{"compound": "tin platinum sulfide Sn3PtS8", "space_group": "R-3m", "system": "neutral antisite Pt on the S sublattice (next to 3 Sn), 24-atom host supercell", "method": "HSE06+D3(BJ)", "calculated largest E_g near the Fermi energy [eV]": 1.218, "calculated HOMO-LUMO energy gap ΔE_HL [eV]": 1.218}
{"compound": "GeSi4", "space_group": "I41/a", "system": "P substituting for Ge, 1 in 8", "method": "DFT (r2SCAN)", "energy of substitution [eV]": 0.37}
{"compound": "manganese zinc oxide MnZn2O3", "space_group": "Cc", "system": "neutral H interstitial, 36-atom host supercell", "method": "AK13", "calculated largest E_g near the Fermi energy [eV]": 1.134, "calculated HOMO-LUMO energy gap ΔE_HL [eV]": 0.000}
{"compound": "RuCd2C6N6", "space_group": "P-31m", "system": "substitutional Hg impurity at the Cd site, substitution level 1/6", "method": "RS-DDH", "calculated largest E_g near the Fermi energy [eV]": 4.424, "calculated HOMO-LUMO energy gap ΔE_HL [eV]": 4.424}